Formula & Case & Theory & On-site force constant of Mn (softest direction) [eV/Å²] & On-site force constant of Mn (intermediate direction) [eV/Å²] & On-site force constant of Mn (stiffest direction) [eV/Å²] \\
\hline
sapphire (aluminum oxide) & interstitial manganese atom (Mn_i), charge state +3, 2 unpaired electrons & HSE06 hybrid DFT & 38.5 & 38.5 & 44.1 \\